First-principles data

r²SCAN predicts that an In atom (neighbours O at 2.10, 2.17, 2.17, 2.23, 2.26 and 2.32 Å; nearest metal Zn at 3.03 Å; 4.86 Å from the defect) at an O vacancy (charge +1; the missing O was bonded to 2 In and 1 Zn; nearest metals In at 2.1 Å, In at 2.1 Å, Zn at 2.7 Å, Zn at 3.6 Å and Zn at 3.7 Å) in low-density amorphous InGaZnO4 (5.53 g/cm³) (remark: a learned potential made the glass; it may ionize in a larger cell; this form is never the stable one in HSE06) has a s contribution to the local spin moment in the PAW sphere of 0.007 electrons, a p contribution to the atom's net spin in its projector augmented-wave (PAW) sphere of 0.003 electrons and a n_d↑ − n_d↓ in the atom's PAW sphere of 0.001 electrons.